diamond cubic Si (space group Fd-3m), interstitial beryllium atom (Be_i), charge +2, Td symmetry, atom: the defect's Be, with 10 Si as neighbours
functional: r2SCAN
largest wavenumber from the one-atom partial Hessian (rest of the lattice frozen): 236 cm-1
middle principal Einstein frequency of the atom with the rest of the lattice held fixed: 234 cm-1
single-atom vibrational frequency in the softest direction with all other atoms frozen: 233 cm-1
Einstein frequency along the stiffest axis (all other atoms fixed, 64-site supercell, single k-point): 238 cm-1

cubic Sc2O3 (space group Ia-3), Mg on Sc's site next to N on O's site, charge +2, C1 symmetry, atom: the defect's N, with 1 O, 1 Mg and 2 Sc as neighbours
functional: r2SCAN
largest wavenumber from the one-atom partial Hessian (rest of the lattice frozen): 1039 cm-1
middle principal Einstein frequency of the atom with the rest of the lattice held fixed: 317 cm-1
single-atom vibrational frequency in the softest direction with all other atoms frozen: 212 cm-1

monoclinic HfO2 (space group P2_1/c), complex of an interstitial hydrogen atom and a sulfur atom occupying an oxygen lattice site (H_i–S_O), charge +1, at a 3-fold site of O, C1 symmetry, atom: the defect's H, with 1 O and 1 Hf as neighbours
functional: r2SCAN
largest wavenumber from the one-atom partial Hessian (rest of the lattice frozen): 3459 cm-1
middle principal Einstein frequency of the atom with the rest of the lattice held fixed: 867 cm-1
single-atom vibrational frequency in the softest direction with all other atoms frozen: 756 cm-1

zinc-blende Si0.5Ge0.5 (space group F-43m), interstitial fluorine atom (F_i), an ordered alloy, charge -1, C3v symmetry, atom: the defect's F, with 1 Si as neighbours
functional: r2SCAN
remark: the cell may be too small; may depend on the cell's size and k-points
largest wavenumber from the one-atom partial Hessian (rest of the lattice frozen): 304 cm-1
middle principal Einstein frequency of the atom with the rest of the lattice held fixed: 246 cm-1
single-atom vibrational frequency in the softest direction with all other atoms frozen: 245 cm-1

α-quartz SiO2 (space group P3221), C on O's site next to interstitial Cu, charge 0, C1 symmetry, atom: the defect's C, with 2 Si and 1 Cu as neighbours
functional: PBEsol at r²SCAN's lattice
largest wavenumber from the one-atom partial Hessian (rest of the lattice frozen): 1038 cm-1

rhombohedral AlLaO3, complex of a nitrogen atom occupying an oxygen lattice site and a magnesium atom occupying an aluminum lattice site (N_O–Mg_Al), charge +3, C1 symmetry, atom: the defect's N, with 2 O, 1 Mg and 2 La as neighbours
functional: r2SCAN
remark: the defect has a further local mode, which wasn't calculated
largest wavenumber from the one-atom partial Hessian (rest of the lattice frozen): 885 cm-1
middle principal Einstein frequency of the atom with the rest of the lattice held fixed: 753 cm-1
single-atom vibrational frequency in the softest direction with all other atoms frozen: 515 cm-1

alpha-GaN, silicon atom occupying a gallium lattice site (Si_Ga), charge +1, C3v symmetry, atom: the defect's Si, with 4 N as neighbours
functional: r2SCAN
largest wavenumber from the one-atom partial Hessian (rest of the lattice frozen): 540 cm-1
middle principal Einstein frequency of the atom with the rest of the lattice held fixed: 539 cm-1
single-atom vibrational frequency in the softest direction with all other atoms frozen: 528 cm-1

diamond (C), interstitial hydrogen atom (H_i), charge -1, D3d symmetry, atom: the defect's H, with 2 C as neighbours
functional: r2SCAN
largest wavenumber from the one-atom partial Hessian (rest of the lattice frozen): 2388 cm-1
middle principal Einstein frequency of the atom with the rest of the lattice held fixed: 1441 cm-1
single-atom vibrational frequency in the softest direction with all other atoms frozen: 1435 cm-1

zincite (OZn), complex of an oxygen vacancy and a nitrogen atom occupying an oxygen lattice site (V_O–N_O), charge -1, Cs symmetry, atom: the defect's N, with 4 Zn as neighbours
functional: r2SCAN
largest wavenumber from the one-atom partial Hessian (rest of the lattice frozen): 597 cm-1
middle principal Einstein frequency of the atom with the rest of the lattice held fixed: 596 cm-1
single-atom vibrational frequency in the softest direction with all other atoms frozen: 563 cm-1

β-Ga2O3 (space group C2/m), interstitial H next to interstitial H, charge 0, Cs symmetry, atom: one of the defect's two H, with 1 H as neighbours
functional: r2SCAN
remark: the structure may be metastable in r2SCAN
largest wavenumber from the one-atom partial Hessian (rest of the lattice frozen): 3155 cm-1
middle principal Einstein frequency of the atom with the rest of the lattice held fixed: 903 cm-1
single-atom vibrational frequency in the softest direction with all other atoms frozen: 828 cm-1

4H-SiC (space group P63mc), B on Si's site next to N on C's site, 4H polytype, charge 0, C3v symmetry, atom: the defect's B, with 3 C as neighbours
functional: HSE06 at r²SCAN's lattice
largest wavenumber from the one-atom partial Hessian (rest of the lattice frozen): 754 cm-1

beta-Si3N4 (space group P63/m), Hf on Si's site next to P on Si's site, charge +1, C1 but nearly Cs symmetry, atom: the defect's P, with 4 N as neighbours
functional: PBEsol at r²SCAN's lattice
largest wavenumber from the one-atom partial Hessian (rest of the lattice frozen): 660 cm-1

monoclinic ZrO2 (space group P21/c), N on O's site next to N on O's site, charge +3, at a 3-fold site of O, C1 symmetry, atom: the other of the defect's two N, with 1 N and 3 Zr as neighbours
functional: r2SCAN
largest wavenumber from the one-atom partial Hessian (rest of the lattice frozen): 1348 cm-1
middle principal Einstein frequency of the atom with the rest of the lattice held fixed: 427 cm-1
single-atom vibrational frequency in the softest direction with all other atoms frozen: 306 cm-1

2H-MoS2 (space group P6_3/mmc), complex of an interstitial hydrogen atom and an oxygen atom occupying a sulfur lattice site (H_i–O_S), 2H polytype, at the measured lattice, charge +1, C3v symmetry, atom: the defect's O, with 1 H and 3 Mo as neighbours
functional: r2SCAN
largest wavenumber from the one-atom partial Hessian (rest of the lattice frozen): 994 cm-1
middle principal Einstein frequency of the atom with the rest of the lattice held fixed: 463 cm-1
single-atom vibrational frequency in the softest direction with all other atoms frozen: 460 cm-1

alpha-Al2O3 (space group R-3c), C on Al's site next to C on O's site, charge -1, C1 symmetry, atom: one of the defect's two C, with 1 C and 2 O as neighbours
functional: r2SCAN
largest wavenumber from the one-atom partial Hessian (rest of the lattice frozen): 1221 cm-1
middle principal Einstein frequency of the atom with the rest of the lattice held fixed: 763 cm-1
single-atom vibrational frequency in the softest direction with all other atoms frozen: 671 cm-1

Si2N2O (space group Cmc21), N on O's site, charge -1, Cs symmetry, atom: the defect's N, with 2 Si as neighbours
functional: r2SCAN
largest wavenumber from the one-atom partial Hessian (rest of the lattice frozen): 1181 cm-1
middle principal Einstein frequency of the atom with the rest of the lattice held fixed: 474 cm-1
single-atom vibrational frequency in the softest direction with all other atoms frozen: 310 cm-1